DFT results

Zr2CN (Fmmm) / revTPSS (remark: doubtful: it includes the strain energy of another functional's geometry) / E_form: -1.50 eV/atom
Ga4TeSeS2 (P3m1) / r²SCAN (remark: doubtful: it includes the strain energy of another functional's geometry) / E_form: -0.62 eV/atom
InGaPSb (Pmm2) / PBE+D3(BJ) (remark: doubtful: it includes the strain energy of another functional's geometry) / E_form: -0.12 eV/atom
Cu2BiSbTe4 (P21/m) / r²SCAN+D3(BJ) (remark: doubtful: it includes the strain energy of another functional's geometry) / E_form: -0.10 eV/atom
AgInPb2 (P-6m2) / MACE-MPA-0 (machine-learned potential) / E_form: 0.09 eV/atom
SnGe4SSe4 (C2/m) / PET-OMAD-S (machine-learned potential) / E_form: -0.27 eV/atom
Al2NP (P3m1) / PET-OMAD-S (machine-learned potential) / E_form: -0.71 eV/atom
B3Al3N5P (P3m1) / LDA (remark: doubtful: it includes the strain energy of another functional's geometry) / E_form: -1.01 eV/atom
LiInSn2O6 (Pmm2) / MACE-MPA-0+D3(BJ) (machine-learned potential) / E_form: -1.71 eV/atom
Hg2SSe (Amm2) / rev-vdW-DF2 / E_form: 0.01 eV/atom
Sn5Pb7Si4 (P3m1) / PBE (remark: doubtful: it includes the strain energy of another functional's geometry) / E_form: 0.33 eV/atom
Mg6As3Bi (R-3m) / PBE (remark: doubtful: it includes the strain energy of another functional's geometry) / E_form: -0.25 eV/atom
Mo6PtAl (Pm-3) / PET-OMat-S (machine-learned potential) / E_form: -0.20 eV/atom
SnSi3Ge4 (I-42m) / LDA (remark: doubtful: it includes the strain energy of another functional's geometry) / E_form: 0.08 eV/atom
Au5Ni3Sn8 (P-3m1) / r²SCAN (remark: doubtful: it includes the strain energy of another functional's geometry) / E_form: -0.20 eV/atom
BaPbRu2O6 (Imm2) / SCAN (remark: doubtful: it includes the strain energy of another functional's geometry) / E_form: -1.60 eV/atom